transition-state theory on ωB97M-V//r²SCAN+rVV10 predicts that the reaction O-H* + HfCl4 → O-HfCl3* + HCl at a full inhibitor layer of butylphosphonic acid (bound by BuPO3H2 + OH* → PC4H10O3* + H2O; 3.4 per nm²), less one molecule per cell, on amorphous SiO2 with 4.1 OH/nm² (supercell area 1.45 nm², p_gas = 10 Pa) (remark: not checked against measurements; one patch of a glass that a learned potential made; the slab has a lower form; with estimated vibrations) has a log10 of net reaction events per site per second at 150 °C, disregarding competing reactions of -3.9, a log10 of net reaction events per site per second at 250 °C, disregarding competing reactions of -0.6 and a log10 of net reaction events per site per second at 350 °C, disregarding competing reactions of 1.6. transition-state theory on r²SCAN+rVV10 predicts that the reaction [C2H3O2]* + HfCp(OMe)3 → OMe* + [C2H3O2]Hf(C5H5)(OMe)2 (HfCp(OMe)3 = (cyclopentadienyl)trimethoxohafnium) at a full inhibitor layer of acetic acid (bound by AcOH + NH2* → C2H3O2* + NH3; 4.3 per nm²), less one molecule per cell, on amorphous Si3N4 with 4.3 NH2 and 4.3 NH per nm² (1.16 nm² cell, gas at 10 Pa) (remark: not checked against measurements; its edge-sharing tetrahedra may be unusually reactive; one patch of a glass that a learned potential made; the slab has a lower form; with estimated vibrations) has a log10 of net reaction events per site per second at 150 °C, disregarding competing reactions of -14.2, a log10 of net reaction events per site per second at 250 °C, disregarding competing reactions of -12.7 and a log10 of net reaction events per site per second at 350 °C, disregarding competing reactions of -11.7. transition-state theory on r²SCAN+rVV10 predicts that the reaction [C2H5O]* + Ru(chd)(CO)3 → [C2H5O]Ru(chd)(CO)2* + CO (Ru(chd)(CO)3 = tricarbonyl(1,3-cyclohexadiene)ruthenium) at a full inhibitor layer of ethanol (bound by EtOH → C2H5O* + ½ H2; 5.7 per nm²), less one molecule per cell, on bare Ru(0001) slab (supercell area 1.57 nm², p_gas = 10 Pa) (remark: not checked against measurements; a spectator ligand has slipped on or left its metal; from a constrained structure, not a true saddle; the top may be a constrained point on the way into the layer; with estimated vibrations) has a log10 of net reaction events per site per second at 150 °C, disregarding competing reactions of -7.2, a log10 of net reaction events per site per second at 250 °C, disregarding competing reactions of -6.3 and a log10 of net reaction events per site per second at 350 °C, disregarding competing reactions of -5.6. transition-state theory on rev-vdW-DF2//r²SCAN+rVV10 predicts that the reaction Hacac → acac* + H* (by O-H scission; Hacac = acetylacetone (enol)) on amorphous HfO2 with 6.7 OH/nm² (supercell area 1.19 nm², p_gas = 10 Pa) (remark: this method missed its lab check on sticking probabilities; one patch of a glass that a learned potential made; the product can fall back, so it assumes a further step that takes 1 s; with estimated vibrations) has a log10 of net reaction events per site per second at 150 °C, disregarding competing reactions of -2.7, a log10 of net reaction events per site per second at 250 °C, disregarding competing reactions of -4.9, a log10 of net reaction events per site per second at 350 °C, disregarding competing reactions of -6.4 and a log10 of net reaction events per site per second at 450 °C, disregarding competing reactions of -7.4. transition-state theory on rev-vdW-DF2//r²SCAN+rVV10 gives the reaction Hf(NMe2)4 → Hf(NMe2)3* + NMe2* (Hf(NMe2)4 = tetrakis(dimethylamido)hafnium) at a full inhibitor layer of trimethoxy(propyl)silane (bound by Si(nPr)(OMe)3 → SiC5H13O2* + CH3O*; 1.3 per nm²) on clean C54-TiSi2(001) (supercell area 1.57 nm², p_gas = 10 Pa) (remark: not checked against measurements; from a constrained structure, not a true saddle; the slab has a lower form; with estimated vibrations) a log10 of net reaction events per site per second at 150 °C, disregarding competing reactions of -23.5, a log10 of net reaction events per site per second at 250 °C, disregarding competing reactions of -20.4 and a log10 of net reaction events per site per second at 350 °C, disregarding competing reactions of -18.4. transition-state theory on rev-vdW-DF2//r²SCAN+rVV10 gives the reaction PH3 → PH2* + H* (with the H going to the surface's O) on amorphous Al2O3 with 7.2 OH/nm² (supercell area 1.11 nm², p_gas = 10 Pa) (remark: this method missed its lab check on sticking probabilities; includes a surface proton's move; one patch of a glass that a learned potential made; other bonds change too; the product can fall back, so it assumes a further step that takes 1 s; the slab has a lower form) a log10 of net reaction events per site per second at 150 °C, disregarding competing reactions of -14.4, a log10 of net reaction events per site per second at 250 °C, disregarding competing reactions of -13.7, a log10 of net reaction events per site per second at 350 °C, disregarding competing reactions of -13.2 and a log10 of net reaction events per site per second at 450 °C, disregarding competing reactions of -12.9. transition-state theory on optB88-vdW//r²SCAN+rVV10 predicts that the reaction [C4H10N]* + Ru(EtCp)2 → EtCp* + [C4H10N]Ru(EtCp) (Ru(EtCp)2 = bis(ethylcyclopentadienyl)ruthenium) at a full inhibitor layer of butylamine (bound by BuNH2 → C4H10N* + ½ H2; 6.1 per nm²), less one molecule per cell, on bare Cu(111) slab (supercell area 1.48 nm², p_gas = 10 Pa) (remark: not checked against measurements; a higher saddle may lie on the way; an inhibitor lifts off the surface, over an unknown barrier; from a constrained structure, not a true saddle; includes a rearrangement of the surface; the reference layer relaxed to a lower form; the top may be a constrained point on the way into the layer; with estimated vibrations) has a log10 of net reaction events per site per second at 150 °C, disregarding competing reactions of -28.6, a log10 of net reaction events per site per second at 250 °C, disregarding competing reactions of -22.4 and a log10 of net reaction events per site per second at 350 °C, disregarding competing reactions of -18.2. transition-state theory on optB88-vdW//r²SCAN+rVV10 gives the reaction O-H* + Hf(NMe2)4 → O-Hf(NMe2)3* + HNMe2 (Hf(NMe2)4 = tetrakis(dimethylamido)hafnium) at a full inhibitor layer of acetic acid (bound by AcOH + OH* → C2H3O2* + H2O; 3.4 per nm²) on amorphous WO3 with 4.1 OH/nm² (model of the native oxide on W) (supercell area 1.46 nm², p_gas = 10 Pa) (remark: not checked against measurements; from a constrained structure, not a true saddle; may be too low, as electrons probably enter the slab's coarsely sampled conduction band; one patch of a glass that a learned potential made; the true top may be higher; with estimated vibrations) a log10 of net reaction events per site per second at 150 °C, disregarding competing reactions of 4.1, a log10 of net reaction events per site per second at 250 °C, disregarding competing reactions of 3.3 and a log10 of net reaction events per site per second at 350 °C, disregarding competing reactions of 2.0. transition-state theory on optB88-vdW//r²SCAN+rVV10 gives the reaction MoOCl4 → MoOCl3* + Cl* at a full inhibitor layer of butanethiol (bound by BuSH → C4H9* + S* + ½ H2; 2.7 per nm²) on bare W(110) (1.48 nm² cell, gas at 10 Pa) (remark: not checked against measurements; an unconfirmed saddle; the inhibitors move aside, over an unknown barrier; with estimated vibrations) a log10 of net reaction events per site per second at 250 °C, disregarding competing reactions of 4.2, a log10 of net reaction events per site per second at 400 °C, disregarding competing reactions of 4.1 and a log10 of net reaction events per site per second at 550 °C, disregarding competing reactions of 3.6. transition-state theory on r²SCAN+rVV10 predicts that the reaction CoCp2 → C10H9Co* + H* (by C-H scission; CoCp2 = bis(cyclopentadienyl)cobalt) on bare Co(0001) (0.84 nm² cell, gas at 10 Pa) (remark: this method missed its lab check on sticking probabilities; assumes that the H is carried off; crowded by its periodic images; the adsorbed molecule has a nearly broken bond; with estimated vibrations) has a log10 of net reaction events per site per second at 150 °C, disregarding competing reactions of 2.2, a log10 of net reaction events per site per second at 250 °C, disregarding competing reactions of 3.9, a log10 of net reaction events per site per second at 350 °C, disregarding competing reactions of 4.2 and a log10 of net reaction events per site per second at 450 °C, disregarding competing reactions of 4.1. transition-state theory on HSE06-D3(BJ)//r²SCAN+rVV10 predicts that the reaction Cl* + Si2H6 → SiH3* + SiH3Cl on Si(100)-(2×1) with two Cl per dimer, one on each dimer atom (supercell area 1.18 nm², p_gas = 10 Pa) (remark: r2SCAN+rVV10 missed its lab check on sticking probabilities; a higher saddle may lie on the way; a lower, reacted state exists; the saddle covers only part of the step; with estimated vibrations) has a log10 of net reaction events per site per second at 150 °C, disregarding competing reactions of -24.4, a log10 of net reaction events per site per second at 250 °C, disregarding competing reactions of -19.6, a log10 of net reaction events per site per second at 350 °C, disregarding competing reactions of -16.3 and a log10 of net reaction events per site per second at 450 °C, disregarding competing reactions of -14.0. transition-state theory on HSE06-D3(BJ)//r²SCAN+rVV10 predicts that the reaction C4H9S* → C4H8 + S* + H* at a full inhibitor layer of butanethiol (bound by BuSH + OH* → C4H9S* + H2O; 3.1 per nm²) on amorphous Ta2O5 with 4.7 OH per nm² (1.27 nm² cell) (remark: r2SCAN+rVV10 missed its lab check on layers' densities and losses; one patch of a glass that a learned potential made; the slab has a lower form) has a log10 of net reaction events per site per second at 150 °C, disregarding competing reactions of -10.1, a log10 of net reaction events per site per second at 250 °C, disregarding competing reactions of -5.6, a log10 of net reaction events per site per second at 350 °C, disregarding competing reactions of -2.6 and a log10 of net reaction events per site per second at 450 °C, disregarding competing reactions of -0.4.